Calculations on KRb2Cu3As2 [R-3m, no. 166] with DFT (r2SCAN) yield a volume of 26.6 Å³ per atom.

Calculations on B2NP [I-42d] (-1% uniaxial strain along [100]) with r2SCAN-L yield an energy relative to the unstrained cell of 1.297 meV/atom and a uniaxial stress, positive in tension of -4.513 GPa.

Calculations on Lu4S2TeSeH4 [C2/m] with hybrid DFT (HSE06) yield a computed smallest direct gap of 2.754 eV.

With hybrid DFT (HSE06), we obtain for HfO$_8$Si$_2$Zr [I$\bar{4}$, No. 82] ((001) biaxial strain, ε = -2.4%) a computed smallest direct gap of 6.527 eV.

Calculations on Cu2Zn3 [P-3m1] with rMS-RPBEl yield a density of states within about 0.2 eV of the Fermi level of 0.345 states/eV per atom.

Calculations on Ca$_2$HfP$_3$SbZr [Pm, No. 6] ((001) biaxial strain, ε$_∥$ = +1%, ε$_⊥$ = 0) with DFT (r2SCAN) yield a density of states within about 0.2 eV of the Fermi level of 0.133 states/eV per atom, an energy relative to the unstrained cell of 2.509 meV/atom and a mean in-plane stress, positive in tension of 1.736 GPa.

Calculations on TlCl2Br [Cm] (at 4.5 GPa) with HSE06+D3 (remark: without LO-TO splitting) yield a highest zone-center phonon frequency of 268 cm⁻¹.

With DFT (LDA), we obtain for HgPtTi [P4/nmm, No. 129] (+1.2% [100]/[001] shear strain) a density of states within about 0.2 eV of the Fermi level of 0.914 states/eV per atom, an energy relative to the unstrained cell of 0.521 meV/atom and a shear stress of 0.886 GPa.

With PET-OMat-S (machine-learned potential), we obtain for Ruddlesden-Popper Ba$_2$O$_4$Sn a mean lattice thermal conductivity at 300 K of 4.132 W/(m K) and a mean lattice thermal conductivity at 300 K with a single isotope of each element of 4.148 W/(m K).

Calculations on Mg2ZnCdPt2O8 [Imm2] (+1% uniaxial strain along [010]) with DFT (r2SCAN) yield a lattice constant a of 6.012 Å, a lattice constant b of 6.290 Å, a lattice constant c of 8.607 Å, a density of 7.597 g/cm³, a mean distance to the nearest neighbour of 2.014 Å and a shortest distance from Mg to its first shell of neighbours of 2.028 Å.

With DFT (r2SCAN), we obtain for Ag$_3$Co$_3$O$_4$ [R$\bar{3}$m, No. 166] (remark: not the ground state) a formation energy of -0.20 eV per atom.

With DSH, we obtain for Hf$_2$LiN$_3$ [P$\bar{3}$m1, No. 164] a computed smallest direct gap of 3.973 eV.